Calculated properties

- a-SiO₂ surface at a coverage of 4.1 OH/nm², band of the Si-O stretch of OH bonded to Hf and Si (one mode per cell) at the reacting site before the step O-H* + O-HfI3* → (O)2HfI2* + HI (earlier: HfI4 binds at O-H and loses I as HI), 1.5 nm² per periodic cell: GGA-PBEsol (remark: not checked against measurements; one small patch, and a learned potential made the glass; rough, from few k-points) IIR per cell (in-plane, x + y) 230 km/mol
- Si(100)-(2×1), with one OH and one H on each dimer, and every OH on the same side of the row, band of the Si-O stretch of OH bonded to Hf and Si (one mode per cell) at the reacting site before the step O-H* + O-HfCl3* → (O)2HfCl2* + HCl (earlier: HfCl4 binds at O-H and loses Cl as HCl), 1.2 nm² cell: r2SCAN+rVV10 (remark: not checked against measurements) absolute IR intensity A per cell (E-field perpendicular to the surface) 32 km/mol
- bare ruthenium (0001) substrate, band of the rock of CH3 bonded to N (mixed with the N-C stretch of CH2 bonded to N and Ru; the higher in wavenumber of 2 such; one mode per cell) at the reacting site after the step NMe2* → MeN=CH2* + H* (earlier: NMe2 is adsorbed alone), 1.0 nm² per periodic cell: rev-vdW-DF2 (remark: not checked against measurements; the product may have lower forms) absolute IR intensity A per cell (E-field perpendicular to the surface) 0.0 km/mol
- β-Si₃N₄(0001) surface terminated with 6.0 NH₂ and 6.0 NH per nm², band of the antisymmetric Si-N stretch of N bonded to Hf and two Si (one mode per cell) at the reacting site after the step N-H* + N-HfCl3* → (N)2HfCl2* + HCl (earlier: HfCl4 binds at N-H and loses Cl as HCl), 1.5 nm² per periodic cell: r2SCAN+rVV10 (remark: not checked against measurements; the product may have lower forms) absolute IR intensity A per cell (E-field perpendicular to the surface) 51 km/mol
- Ge(100)-p(2×2) (clean, buckled dimers), band of the N-C stretch of CH2 bonded to C and N (2 modes per cell) at the reacting site after the step Hf(NEtMe)4 → Hf(NEtMe)3* + NEtMe*, 1.3 nm² per periodic cell: rev-vdW-DF2 (remark: not checked against measurements; the product may have lower forms) absolute IR intensity A per cell (E-field perpendicular to the surface) 4.6 km/mol
- a-InGaZnO₄ surface at a coverage of 6.9 OH/nm², band of the rock of CH3 bonded to Ga (mixed with the Ga-O stretch of OH bonded to Ga; the lower in wavenumber of 2 such; 2 modes per cell) at the reacting site before the step O-GaMe2* + H2O → O-GaMe(OH)* + CH4 (earlier: GaMe3 binds at O-H and loses Me as CH4), 1.2 nm² per periodic cell: rev-vdW-DF2 (remark: not checked against measurements; one small patch, and a learned potential made the glass) absolute IR intensity A per cell (E-field perpendicular to the surface) 1.7 km/mol
- GaN(0001), with NH2 on three in four of the top Ga atoms and NH3 on the rest, band of the N-H stretch of hydrogen-bonded NH3 bonded to Ga (the 3rd highest in wavenumber of 3 such; 3 modes per cell), 1.0 nm² cell: r2SCAN+rVV10 (remark: not checked against measurements; the slab has an unscreened polarization field) absolute IR intensity A per cell (E-field perpendicular to the surface) 1.8 km/mol
- hydroxylated m-HfO₂(1̄11) with 2.3 terminal and 2.3 bridging OH groups per nm², band of the bend of OH bonded to two Hf (the 4th highest in wavenumber of 6 such; one mode per cell) at the reacting site after the step O-H* + TaCl5 → O-TaCl4* + HCl, 1.3 nm² per periodic cell: rev-vdW-DF2 (remark: not checked against measurements; the product may have lower forms) absolute IR intensity A per cell (E-field perpendicular to the surface) 1.0 km/mol
- hydroxylated m-ZrO₂(001) surface at a bridging OH coverage of 7.5 nm⁻², band of the skeletal bend at Zr bonded to six O (mixed with the skeletal bend at Zr bonded to seven O; symmetric Hf-O stretch of O bonded to Hf and two Zr; one mode per cell) at the reacting site after the step O-H* + HfCl4 → O-HfCl3* + HCl, 1.1 nm² per periodic cell: GGA-PBEsol (remark: not checked against measurements; the product may have lower forms) absolute IR intensity A per cell (E-field perpendicular to the surface) 110 km/mol
- Ir(111) with a (2×2) O adlayer at quarter-monolayer coverage in fcc hollows, band of the C-C stretch of CH bonded to two C and Ru (mixed with the bend of CH bonded to two C and Ru; the higher in wavenumber of 2 such; 2 modes per cell) at the reacting site after the step RuCp2 → Ru(C5H5)* + C5H5*, 1.0 nm² per periodic cell: rev-vdW-DF2 (remark: not checked against measurements; the product may have lower forms) absolute IR intensity A per cell (E-field perpendicular to the surface) 0.4 km/mol
- hydroxylated α-Al₂O₃(0001) surface with 15.3 bridging OH groups per nm², band of the rock of CH2 bonded to C and Zn (one mode per cell) at the reacting site after the step O-SiMe3* + ZnEt2 → O-ZnEt* + SiMe3Et (earlier: SiMe3(NMe2) binds at O-H and loses NMe2 as HNMe2), 1.4 nm² per periodic cell: GGA-PBEsol (remark: not checked against measurements; another conformer than in r2SCAN+rVV10; the product may have lower forms) absolute IR intensity A per cell (E-field perpendicular to the surface) 1.5 km/mol
- bare anatase-TiO₂(101), band of the Mo-O stretch of O bonded to Mo (one mode per cell) at the reacting site after the step MoO2Cl2 → MoO2Cl* + Cl*, 1.2 nm² per periodic cell: r2SCAN+rVV10 (remark: not checked against measurements; the product may have lower forms) absolute IR intensity A per cell (E-field perpendicular to the surface) 53 km/mol
- bare rhodium (111) substrate, band of the Rh-O stretch of O bonded to Mo and Rh (2 modes per cell) at the reacting site before the step MoO2Cl* → MoO2* + Cl* (earlier: MoO2Cl2 dissociates at its bond to Cl), 1.0 nm² per periodic cell: GGA-PBEsol (remark: not checked against measurements) absolute IR intensity A per cell (E-field perpendicular to the surface) 1.2 km/mol
- bare molybdenum (110) substrate, band of the up-and-down vibration of H bonded to three Mo (mixed with the in-plane vibration of H bonded to three Mo; 3 modes per cell) at the reacting site after the step SiH2* → SiH* + H* (earlier: SiH4 dissociates at its bond to H, then the fragment gives H to the face), 1.1 nm² per periodic cell: r2SCAN+rVV10 (remark: not checked against measurements; the product may have lower forms) absolute IR intensity A per cell (E-field perpendicular to the surface) 0.2 km/mol
- bare tungsten (110) substrate, band of the bend of CH bonded to two C and two W (mixed with the bend of CH bonded to two C and three W; the 4th highest in wavenumber of 5 such; one mode per cell) at the reacting site after the step RuCp2 → Ru(C5H5)* + C5H5*, 1.1 nm² per periodic cell: rev-vdW-DF2 (remark: not checked against measurements; the product may have lower forms) absolute IR intensity A per cell (E-field perpendicular to the surface) 5.0 km/mol